DFT results

Formula	System	Functional	N-Sn bond distance at the defect site [Å]
bixbyite In2O3	nearest-neighbor N_O–Sn_In pair, charge +1, C1 symmetry	PBEsol at r²SCAN's lattice	2.117